Calculated properties

Task: estimate the HSE result for Cl on C's site in 4H-SiC in P63mc (on the 2b site with 4 Si neighbours at a mean 1.88 Å) (remark: this charge state isn't settled).
Answer: nearest-neighbour Cl–Si distance, charge state +3 2.28 Å, off-center distance of the Cl dopant, charge state +3 0.01 Å, nearest-neighbour Cl–Si distance, charge state +2 2.26 Å, off-center distance of the Cl dopant, charge state +2 0.01 Å, nearest-neighbour Cl–Si distance, charge state 0 2.22 Å and off-center distance of the Cl dopant, charge state 0 0.02 Å